Task: estimate the HSE06 result for the (100) MgK$_{2}$GeS$_{4}$ surface in C2, #5 (10.6 Å thin film).
Answer: valence band maximum below the vacuum level 6.33 eV

Task: estimate the PBEsol+U result for the (001) MnCaF$_{6}$ surface in Fm$\bar{3}$m, #225 (8.1 Å thin film).
Answer: valence band maximum below the vacuum level 8.80 eV

Q: What does PBEsol give for the (010) Pb$_{5}$S$_{2}$SeTe$_{2}$ surface in Imm2, #44 (9.3 Å thin film)?
A: The valence band maximum below the vacuum level is 4.47 eV.

Task: estimate the OFR2 result for the (100) Y$_{2}$Ge$_{3}$N$_{4}$O$_{3}$ surface in P$\bar{4}$2$_{1}$m, #113 (11.7 Å thin film).
Answer: valence band maximum below the vacuum level 5.20 eV

Q: What does TASK give for the (010) Rb$_{2}$HOCl surface in P2$_{1}$/m, #11 (8.8 Å thin film)?
A: The valence band maximum below the vacuum level is 4.88 eV.

Q: What does PBEsol give for the (001) Ag$_{2}$Ba$_{2}$S$_{2}$Se surface in C2/m, #12 (17.8 Å thin film)?
A: The valence band maximum below the vacuum level is 4.31 eV.

Task: estimate the r²SCAN+rVV10 result for the (001) Sn$_{2}$Pb$_{3}$SeTe$_{4}$ surface in I4/mmm, #139 (15.8 Å thin film).
Answer: valence band maximum below the vacuum level 4.06 eV

Q: What does r2SCAN give for the (100) Rb$_{4}$OBr$_{2}$ surface in I4/mmm, #139 (10.8 Å thin film)?
A: The valence band maximum below the vacuum level is 2.30 eV.

Q: What does PBEsol give for the (001) TlRb$_{2}$Br$_{3}$ surface in Immm, #71 (14.3 Å thin film)?
A: The valence band maximum below the vacuum level is 4.75 eV.

Task: estimate the HSE12 result for the (110) ordered PbSe$_{0.5}$Te$_{0.5}$ surface in P4/nmm, #129 (9.4 Å thin film).
Answer: valence band maximum below the vacuum level 4.78 eV

Q: What does r²SCAN+D3(BJ) give for the (001) NbBa$_{2}$N$_{3}$ surface in C2/c, #15 (13.1 Å thin film)?
A: The valence band maximum below the vacuum level is 3.66 eV.

Q: What does r²SCAN+D3(BJ) give for a (001)-oriented surface of Ag$_{2}$SeO$_{4}$ (silver selenate) in Fddd, #70 (15.7 Å thin film)?
A: The valence band maximum below the vacuum level is 6.45 eV.

Q: What does r2SCAN give for the (110) Ag$_{3}$RbTe$_{2}$ surface in C2/m, #12 (13.0 Å thin film)?
A: The valence band maximum below the vacuum level is 4.20 eV.

Task: estimate the r2SCAN result for a (010)-oriented surface of KCN (potassium cyanide) in Cc, #9 (10.9 Å thin film).
Answer: valence band maximum below the vacuum level 6.29 eV

Task: estimate the PBEsol result for the (010) PdK$_{2}$S$_{2}$ surface in Cmc2$_{1}$, #36 (5.7 Å thin film).
Answer: valence band maximum below the vacuum level 2.80 eV

Task: estimate the HSE12s result for the (110) surface of Ba2V2O7 in C2/m (18.5 Å film).
Answer: valence band maximum below the vacuum level 6.95 eV

Q: What does HISS give for the (110) SnPb$_{3}$Se$_{3}$Te surface in P4mm, #99 (15.7 Å thin film)?
A: The valence band maximum below the vacuum level is 4.33 eV.

Q: What does rev-vdW-DF2 give for the (001) β-lithium aluminum hydride surface (10.4 Å thin film)?
A: The valence band maximum below the vacuum level is 6.81 eV.

Q: What does r2SCAN give for the (010) Bi$_{3}$AsS$_{3}$ surface in P2$_{1}$/m, #11 (6.2 Å thin film)?
A: The valence band maximum below the vacuum level is 4.79 eV.

Q: What does HISS give for the (010) surface of KTlCdSnTe4 in I222 (12.6 Å film)?
A: The valence band maximum below the vacuum level is 6.28 eV.

Task: estimate the HISS result for the (11$\bar{2}$0) Zn$_{2}$MgO$_{3}$ surface in P$\bar{3}$m1, #164 (7.5 Å thin film).
Answer: valence band maximum below the vacuum level 6.12 eV

Task: estimate the PBEsol result for the (100) surface of Hg2SeTe in P-4m2 (15.7 Å film).
Answer: valence band maximum below the vacuum level 4.93 eV

Task: estimate the r2SCAN result for Va$_\text{Cd}^{×}$ in a sheet of CdI$_{2}$ (cadmium iodide) (36-atom host supercell).
Answer: valence band maximum below the vacuum level 6.71 eV

Q: What does PBEsol give for the (100) surface of AuCl2K in #12 (12.2 Å thick layer)?
A: The valence band maximum below the vacuum level is 6.29 eV.